ScMnNa₂Te₄ (P2/m, no. 10); r2SCAN+rVV10; ρλ figure of merit along the worst transport axis 168 ×10⁻¹⁶ Ω m²; spin polarization of the current 93 %
SnTiSc (P4/nmm, no. 129); r2SCAN meta-GGA; ρλ figure of merit along the worst transport axis 73.3 ×10⁻¹⁶ Ω m²
Au₂Pd₂Ca₃ (C2/m, no. 12); r2SCAN meta-GGA; ρλ figure of merit along the worst transport axis 22.7 ×10⁻¹⁶ Ω m²
Cu₄Sc₂As₅ (I4/mmm, no. 139); r2SCAN meta-GGA; ρλ figure of merit along the worst transport axis 51.9 ×10⁻¹⁶ Ω m²
CuSc₂Se (Cmcm, no. 63); r2SCAN meta-GGA; ρλ figure of merit along the worst transport axis 51.0 ×10⁻¹⁶ Ω m²
FeLaSi (P4/nmm, no. 129); r2SCAN meta-GGA; ρλ figure of merit along the worst transport axis 32.9 ×10⁻¹⁶ Ω m²
Sc₅Y (R32, no. 155); r2SCAN meta-GGA; ρλ figure of merit along the worst transport axis 29.6 ×10⁻¹⁶ Ω m²; spin polarization of the current 13 %
Cu₂SrSi (R-3m, no. 166); r2SCAN meta-GGA; ρλ figure of merit along the worst transport axis 29.5 ×10⁻¹⁶ Ω m²
Au₆AgCu (P4/mmm, no. 123); r2SCAN meta-GGA; ρλ figure of merit along the worst transport axis 10.7 ×10⁻¹⁶ Ω m²
Sr2CuAu4Al3 (P-4m2); r2SCAN meta-GGA; ρλ figure of merit along the worst transport axis 27.3 ×10⁻¹⁶ Ω m²
YPt6Ga (P4/mmm); r2SCAN meta-GGA; ρλ figure of merit along the worst transport axis 12.8 ×10⁻¹⁶ Ω m²
Al₄Pt₂Ca (Pnma, no. 62); r2SCAN meta-GGA; ρλ figure of merit along the worst transport axis 53.5 ×10⁻¹⁶ Ω m²
Co₂La₂Si (C2/c, no. 15); r2SCAN meta-GGA; ρλ figure of merit along the worst transport axis 82.5 ×10⁻¹⁶ Ω m²
YbSr₄F₁₀ (I4/mmm, no. 139); r2SCAN meta-GGA; ρλ figure of merit along the worst transport axis 535 ×10⁻¹⁶ Ω m²
SnHf₂ (Pnma, no. 62); r2SCAN meta-GGA; ρλ figure of merit along the worst transport axis 35.4 ×10⁻¹⁶ Ω m²
Al₂Au₄Hf₃ (C2/m, no. 12); r2SCAN meta-GGA; ρλ figure of merit along the worst transport axis 26.1 ×10⁻¹⁶ Ω m²
V₄Si₂N (Pbam, no. 55); r2SCAN meta-GGA; ρλ figure of merit along the worst transport axis 27.9 ×10⁻¹⁶ Ω m²; spin polarization of the current -11 %
Y2AgZn4Al3 (P-4m2); r2SCAN meta-GGA; ρλ figure of merit along the worst transport axis 17.4 ×10⁻¹⁶ Ω m²
Ni3RhZn4 (Pmmm); r2SCAN meta-GGA; ρλ figure of merit along the worst transport axis 17.9 ×10⁻¹⁶ Ω m²
RhVNb₆ (I4/mmm, no. 139); r2SCAN meta-GGA; ρλ figure of merit along the worst transport axis 20.2 ×10⁻¹⁶ Ω m²
CuNiHf (I4mm, no. 107); r2SCAN meta-GGA; ρλ figure of merit along the worst transport axis 17.8 ×10⁻¹⁶ Ω m²
Ni₁₂Lu₂As₇ (P-6, no. 174); r2SCAN meta-GGA; ρλ figure of merit along the worst transport axis 51.9 ×10⁻¹⁶ Ω m²
Rh2Al (Pnma); r2SCAN meta-GGA; ρλ figure of merit along the worst transport axis 23.7 ×10⁻¹⁶ Ω m²
Pu₂ThSe₃ (C2/m, no. 12); r2SCAN+rVV10; ρλ figure of merit along the worst transport axis 83.5 ×10⁻¹⁶ Ω m²